Heusler YPd$_2$Sb by mBEEF -> formation energy -0.98 eV/atom
Mo$_4$AlSn (I422, No. 97) by r²SCAN -> density of states within about 0.2 eV of the Fermi level 0.834 states/eV per atom, shear modulus (Hill average) 38.88 GPa, Young's modulus (Hill average) 108.4 GPa, elastic constant C11 210.4 GPa, elastic constant C12 196.0 GPa, elastic constant C13 106.6 GPa
Rb2CdPb (Cmcm) by r²SCAN -> formation energy -0.27 eV/atom
NiC$_2$N$_2$SeS (Cm, No. 8), parallel spin alignment by rev-vdW-DF2 -> volume 16.4 Å³/atom